Computed values

With LAK on r²SCAN geometries, we obtain for an O atom (neighbours Ga at 1.90 Å (which has 3 O), Zn at 1.97 Å (4 O), In at 2.19 Å (5 O), In at 2.32 Å (5 O); 2.32 Å from the defect) at an O vacancy (charge +1; the missing O was bonded to 1 In, 1 Ga and 2 Zn; nearest metals Ga at 1.6 Å, In at 2.1 Å, Zn at 2.5 Å, Zn at 2.5 Å and Zn at 3.7 Å) in InGaZnO4 (amorphous, quench rate = 3 K/ps) (remark: a learned potential made the glass; this form is never the stable one in HSE06) a s-projected atomic spin population (PAW sphere) of 0.008 electrons and a p-projected spin density integrated over the atomic PAW sphere of 0.057 electrons.